{"formula": "(100)-oriented SrMn2C2 surface", "sg": "I4/mmm, tetragonal", "case": "7.1 Å film", "xc": "DFT-r2SCAN", "work function [eV]": 4.07}
{"formula": "(010)-oriented thallium triiodide surface", "sg": "Pnma, orthorhombic", "case": "12.4 Å film", "xc": "HLE17", "ionization potential (IP) [eV]": 7.43}
{"formula": "(110)-oriented La2AgCu surface", "sg": "P4/mmm, tetragonal", "case": "13.1 Å film", "xc": "mBEEF", "calculated VBM–CBM gap [eV]": 0.00}
{"formula": "MgPd14Sb", "sg": "P4/mmm, tetragonal", "case": "In substituting for Pd (site 1 of 5), 1 in 28", "xc": "DFT-PBEsol", "remark": "doubtful", "substitution energy E_sub [eV]": -1.77}
{"formula": "(11-20)-oriented CsPbTlBr6 surface", "sg": "P312, trigonal", "case": "15.1 Å film", "xc": "PBEsol+D3(BJ)", "ionization potential (IP) [eV]": 6.56}
{"formula": "Au2Cu4Sn3Bi3", "sg": "P3m1, trigonal", "case": "Zn substituting for Au (next to 6 Bi and 2 Cu), 1 in 6", "xc": "r2SCAN+SOC", "electronic DOS in a window of about ±0.4 eV centered on the Fermi energy [states/eV per atom]": 0.384}
{"formula": "(0001)-oriented Sr3MnN3 surface", "sg": "P63/m, hexagonal", "case": "7.8 Å film", "xc": "HISS", "magnetic moment [Bohr magnetons per atom]": 0.19}
{"formula": "InAlBAs3", "sg": "Pm, monoclinic", "xc": "DFT-r2SCAN", "volume per atom [Å³ per atom]": 21.3}
{"formula": "CdIn2O4", "sg": "I41/amd", "case": "Gd substituting for In, 1 in 8", "xc": "DFT-HSE06", "calculated largest gap near EF [eV]": 2.582, "calculated gap between the highest occupied and lowest unoccupied levels [eV]": 2.582, "total spin magnetic moment of the cell [μ_B]": 7, "largest on-site spin moment [μ_B]": 6.920}
{"formula": "Ti12InSn3", "sg": "Pmmm, orthorhombic", "xc": "DFT (LDA)", "electronic DOS in a window of about ±0.4 eV centered on the Fermi energy [states/eV per atom]": 1.527}
{"formula": "HfRhP", "sg": "P31m, trigonal", "xc": "DFT-HSE06", "electronic DOS in a window of about ±0.4 eV centered on the Fermi energy [states/eV per atom]": 0.323}
{"formula": "ScPS4", "sg": "P-1", "case": "sheet, 2 layers", "xc": "HSE06+D3", "electron affinity χ [eV]": 4.15}
{"formula": "Mg3Y3Au2Al", "sg": "P-62m, hexagonal", "xc": "DFT-r2SCAN", "a-axis lattice constant [Å]": 7.671, "c-axis length [Å]": 4.055}
{"formula": "Ta2W2Ru", "sg": "I4/mmm, tetragonal", "case": "neutral Ru-site vacancy, 25-atom cell", "xc": "MS2", "electronic DOS in a window of about ±0.4 eV centered on the Fermi energy [states/eV per atom]": 0.537}
{"formula": "(100)-oriented MgPtIn4 surface", "sg": "I4/mcm, tetragonal", "case": "3.4 Å film", "xc": "MACE-MPA-0 (machine-learned potential)", "surface energy per unit area [J/m^2]": 0.57}
{"formula": "(100)-oriented copper molybdate-III surface", "case": "4.6 Å film", "xc": "HSEsol", "remark": "not the ground state", "largest on-site spin moment [μ_B]": 0.376}
{"formula": "PbGeSn2Se3Te", "sg": "Amm2, orthorhombic", "xc": "rVV10", "volume per atom [Å³ per atom]": 29.2}
{"formula": "In3Ga3SSe5", "sg": "Cm", "case": "sheet, 2 layers", "xc": "HSE06+D3", "cleavage energy [J/m^2]": 0.19}
{"formula": "La3Rh2Ag2Ge4", "sg": "Immm, orthorhombic", "xc": "DFT-r2SCAN", "electronic DOS in a window of about ±0.4 eV centered on the Fermi energy [states/eV per atom]": 0.594}
{"formula": "Ti3Nb2Ge3", "sg": "P63/mcm, hexagonal", "case": "neutral Nb antisite on the Ge site, 32-atom cell", "xc": "DFT-PBEsol", "electronic DOS in a window of about ±0.4 eV centered on the Fermi energy [states/eV per atom]": 0.767}
{"formula": "Hf3Cu4Si2", "sg": "P-62m, hexagonal", "xc": "DFT (LDA)", "calculated VBM–CBM gap [eV]": 0.00}
{"formula": "(11-20)-oriented MgScPd4Sn2 surface", "sg": "R-3m, rhombohedral", "case": "9.1 Å film", "xc": "r2SCAN+SOC", "electronic DOS in a window of about ±0.2 eV centered on the Fermi energy [states/eV per atom]": 0.495}
{"formula": "HfTi2Te6", "case": "neutral Ti-site vacancy in a sheet, 36-atom cell", "xc": "DFT-PBEsol", "work function [eV]": 5.08}
{"formula": "HfZr2TiS2O6", "sg": "C2", "xc": "DFT-r2SCAN", "volume per atom [Å³ per atom]": 16.6}